Computed values

We ran r²SCAN+rVV10 on K6OCl4 (R-3c) and found that its avg. Bader charge (K) is 0.82 e, its avg. Bader charge (O) is -1.50 e and its avg. Bader charge (Cl) is -0.85 e.
We ran r2SCAN on InNi2Ho2 (P4/mbm) and found that its avg. Bader charge (Ho) is 1.43 e, its avg. Bader charge (Ni) is -1.10 e and its avg. Bader charge (In) is -0.67 e.
We ran r2SCAN on InGaSn4 (Immm) and found that its avg. Bader charge (In) is 0.22 e, its avg. Bader charge (Ga) is 0.06 e and its avg. Bader charge (Sn) is -0.07 e.
We ran r2SCAN on Sr2Pt5Ag5 (Pmmm) and found that its avg. Bader charge (Sr) is 1.49 e, its avg. Bader charge (Pt) is -0.57 e and its avg. Bader charge (Ag) is -0.03 e.
We ran r2SCAN on Pd4Yb3 (R-3) and found that its avg. Bader charge (Yb) is 1.43 e and its avg. Bader charge (Pd) is -1.07 e.
When Sc4HfIr5 (P4/mmm) is calculated with r2SCAN, the avg. Bader charge (Sc) is 1.63 e, the avg. Bader charge (Hf) is 1.81 e and the avg. Bader charge (Ir) is -1.67 e.
When MgTi2O4 (I41/a) is calculated with r²SCAN+U, the avg. Bader charge (Mg) is 1.75 e, the avg. Bader charge (Ti) is 2.03 e and the avg. Bader charge (O) is -1.45 e.
When Ga2Mg13 (P-1) is calculated with r2SCAN, the avg. Bader charge (Mg) is 0.52 e and the avg. Bader charge (Ga) is -3.40 e.
When PtPd4Ta (C2/m) is calculated with r2SCAN, the avg. Bader charge (Ta) is 1.65 e, the avg. Bader charge (Pd) is -0.28 e and the avg. Bader charge (Pt) is -0.53 e.
When PdHg2Br8 (C2/m) is calculated with r²SCAN+rVV10, the avg. Bader charge (Hg) is 0.72 e, the avg. Bader charge (Pd) is 0.68 e and the avg. Bader charge (Br) is -0.26 e.
When MgPbRb2F6 (Fm-3m) is calculated with r2SCAN, the avg. Bader charge (Rb) is 0.90 e, the avg. Bader charge (Pb) is 1.58 e, the avg. Bader charge (Mg) is 1.79 e and the avg. Bader charge (F) is -0.86 e.
When Li2MgHg4Cd (R-3m) is calculated with r2SCAN, the avg. Bader charge (Li) is 0.88 e, the avg. Bader charge (Mg) is 1.55 e, the avg. Bader charge (Hg) is -0.89 e and the avg. Bader charge (Cd) is 0.24 e.
We ran r2SCAN on Li3CeSe3 (R-3) and found that its avg. Bader charge (Li) is 0.88 e, its avg. Bader charge (Ce) is 1.81 e and its avg. Bader charge (Se) is -1.49 e.
We ran r²SCAN+rVV10 on KBr·H2O (Pmma) and found that its avg. Bader charge (K) is 0.86 e, its avg. Bader charge (O) is -1.25 e, its avg. Bader charge (H) is 0.59 e and its avg. Bader charge (Br) is -0.79 e.
We ran r2SCAN on La2Pd3AuP4 (P-4m2) and found that its avg. Bader charge (La) is 1.67 e, its avg. Bader charge (Pd) is -0.32 e, its avg. Bader charge (Au) is -0.40 e and its avg. Bader charge (P) is -0.50 e.
When AlV4C2 (Cmcm) is calculated with r2SCAN, the avg. Bader charge (V) is 0.96 e, the avg. Bader charge (Al) is -0.23 e and the avg. Bader charge (C) is -1.80 e.
When C14H32CaN10O16 (P-1) is calculated with r²SCAN+rVV10, the avg. Bader charge (Ca) is 1.68 e, the avg. Bader charge (C) is 1.04 e, the avg. Bader charge (O) is -1.20 e, the avg. Bader charge (N) is -1.12 e and the avg. Bader charge (H) is 0.44 e.
We ran r2SCAN on PdMn4Hf5 (P4/mmm) and found that its avg. Bader charge (Hf) is 1.10 e, its avg. Bader charge (Mn) is -1.02 e and its avg. Bader charge (Pd) is -1.41 e.
When Co5Fe11 (P4/mmm) is calculated with r2SCAN, the avg. Bader charge (Fe) is 0.12 e and the avg. Bader charge (Co) is -0.26 e.
When Au6Cu2Pt (C2/m) is calculated with r2SCAN, the avg. Bader charge (Pt) is -0.13 e, the avg. Bader charge (Cu) is 0.39 e and the avg. Bader charge (Au) is -0.11 e.
When SnRb2O2 (P-1) is calculated with r2SCAN, the avg. Bader charge (Rb) is 0.81 e, the avg. Bader charge (Sn) is 1.13 e and the avg. Bader charge (O) is -1.38 e.
When Ti2Pd2SnGe (Pm) is calculated with r2SCAN, the avg. Bader charge (Ti) is 1.49 e, the avg. Bader charge (Pd) is -1.34 e, the avg. Bader charge (Sn) is -0.03 e and the avg. Bader charge (Ge) is -0.27 e.
When Al3MnNb12 (Pmmm) is calculated with r2SCAN, the avg. Bader charge (Nb) is 0.12 e, the avg. Bader charge (Mn) is -0.59 e and the avg. Bader charge (Al) is -0.28 e.
When Zn2Pu (Fd-3m) is calculated with r2SCAN, the avg. Bader charge (Pu) is 0.89 e and the avg. Bader charge (Zn) is -0.45 e.
When Al2Au4Sr (I4/mmm) is calculated with r2SCAN, the avg. Bader charge (Sr) is 1.42 e, the avg. Bader charge (Au) is -1.02 e and the avg. Bader charge (Al) is 1.34 e.
When C14H28CoN2O16P4 (P-1) is calculated with r²SCAN+rVV10, the avg. Bader charge (N) is -1.19 e, the avg. Bader charge (H) is 0.33 e, the avg. Bader charge (Co) is 1.49 e, the avg. Bader charge (C) is 0.01 e, the avg. Bader charge (P) is 3.86 e and the avg. Bader charge (O) is -1.49 e.
We ran r2SCAN on Cu4Co3Hf2 (Fmmm) and found that its avg. Bader charge (Hf) is 1.62 e, its avg. Bader charge (Co) is -0.46 e and its avg. Bader charge (Cu) is -0.47 e.
We ran r²SCAN+U+rVV10 on ScCoKCl6 (C2) and found that its avg. Bader charge (K) is 0.88 e, its avg. Bader charge (Co) is 1.29 e, its avg. Bader charge (Sc) is 2.03 e and its avg. Bader charge (Cl) is -0.70 e.
When Al3Zn4AgLa2 (P-4m2) is calculated with r2SCAN, the avg. Bader charge (La) is 1.46 e, the avg. Bader charge (Ag) is -0.66 e, the avg. Bader charge (Zn) is -0.98 e and the avg. Bader charge (Al) is 0.56 e.
When LaCu2SiP (I4mm) is calculated with r2SCAN, the avg. Bader charge (La) is 1.54 e, the avg. Bader charge (Cu) is -0.09 e, the avg. Bader charge (Si) is -0.08 e and the avg. Bader charge (P) is -1.28 e.
When Ag3Pt9B5 (P-62m) is calculated with r2SCAN, the avg. Bader charge (Pt) is -0.28 e, the avg. Bader charge (Ag) is 0.29 e and the avg. Bader charge (B) is 0.33 e.
When TiZrSbAs (P-3m1) is calculated with r2SCAN, the avg. Bader charge (Zr) is 1.54 e, the avg. Bader charge (Ti) is 1.38 e, the avg. Bader charge (Sb) is -1.22 e and the avg. Bader charge (As) is -1.70 e.